Calculated properties

Crystal; System; Functional; Remark; Final-state energy relative to the isolated neutral dangling bond and gas-phase H₂O [eV]
near-interface Si dangling-bond defect backed by one N and two C at nitrided SiO2 on 4H-SiC(11-20); 0.6 Å into the 4H-SiC from interface 1, total charge 0, reaction: Si• + H2O → Si-OH + H; LC-ωPBE; "one path at one site in one model; the bonds that change differ from those named; not checked against measurements"; -0.12